First-principles data

1. Fe1 Mn1 (P4/mmm), (1 1 0)-oriented surface, 8.6 Å thin film: DFT (PBEsol) (remark: doubtful) mean distance to the closest neighbouring atom 2.371 Å, film thickness measured between the outermost atomic centers 6.753 Å, minimum interatomic distance 2.344 Å
2. Co1 Hf1 Ni1 Si2 (I-4m2), (1 0 0)-oriented surface, 5.5 Å thin film: DFT (PBEsol) mean distance to the closest neighbouring atom 2.309 Å, film thickness measured between the outermost atomic centers 4.149 Å, minimum interatomic distance 2.162 Å
3. CoP (Pnma), (001) surface, 10.9 Å film: DFT (PBEsol) mean distance to the closest neighbouring atom 2.177 Å, film thickness measured between the outermost atomic centers 10.04 Å, minimum interatomic distance 2.144 Å
4. C1 Nb1 W1 (P3m1), (11-20)-oriented surface, 4.6 Å thin film: DFT (PBEsol) mean distance to the closest neighbouring atom 2.071 Å, film thickness measured between the outermost atomic centers 3.067 Å, minimum interatomic distance 2.036 Å
5. Ga5P2As3 (R3m), (11-20) surface, 8.0 Å film: DFT (PBE) mean distance to the closest neighbouring atom 2.413 Å, film thickness measured between the outermost atomic centers 6.679 Å, minimum interatomic distance 2.346 Å
6. Li2 Nb1 O6 Ta1 (Amm2), (0 1 0)-oriented surface, 13.3 Å thin film: DFT (PBE) mean distance to the closest neighbouring atom 1.898 Å, film thickness measured between the outermost atomic centers 12.68 Å, minimum interatomic distance 1.781 Å
7. Mo2 Ta1 W1 (Cmm2), (0 1 0)-oriented surface, 9.1 Å thin film: DFT (PBE) mean distance to the closest neighbouring atom 2.717 Å, film thickness measured between the outermost atomic centers 6.965 Å, minimum interatomic distance 2.686 Å
8. In3AlAs4 (Cm), (010) surface, 8.4 Å film: DFT-LDA mean distance to the closest neighbouring atom 2.511 Å, film thickness measured between the outermost atomic centers 7.015 Å, minimum interatomic distance 2.420 Å
9. Bi4O4Cl3Br (Amm2), sheet, 1 layer: PBE+D3(BJ) mean distance to the closest neighbouring atom 2.580 Å, geometric thickness (center to center of the outermost atoms) 5.579 Å, cell parameter a 3.876 Å, b lattice parameter 7.747 Å
10. Ni3 Pt2, (100)-cut slab, around 8 Å thick, {211} surface in the parent cubic setting, substitutional Pd on the outermost Pt sites: DFT (PBE) mean distance to the closest neighbouring atom 2.545 Å, geometric thickness (center to center of the outermost atoms) 6.509 Å, minimum distance d_min from a substitution site to any atom in the rest of the slab 2.568 Å
11. Mg2CdZnO4 (Amm2), (010) surface, 12.0 Å film: DFT (PBE) mean distance to the closest neighbouring atom 1.983 Å, film thickness measured between the outermost atomic centers 10.86 Å, minimum interatomic distance 1.895 Å
12. Ge2 Pt1 Zr1 (Pmn21), (1 0 0)-oriented surface, 4.1 Å thin film: DFT (PBEsol) mean distance to the closest neighbouring atom 2.628 Å, film thickness measured between the outermost atomic centers 2.906 Å, minimum interatomic distance 2.594 Å